At the HSE level, B substituting for Zn (site 3 of 3) in CoZn3O4 (space group Pm) (1 in 12) shows a total spin moment per cell of 0.000 μ_B and a maximum local spin moment of 2.463 μ_B.
According to GGA-PBEsol, the (010) surface of HfTaNbC3 (space group Imm2) (6.7 Å film) has a workfunction of 3.39 eV.